{"formula": "NaAgBr2", "sg": "P3m1", "case": "on the lattice of NaAgCl2", "xc": "DFT-r2SCAN", "calculated energy band gap [eV]": 2.55}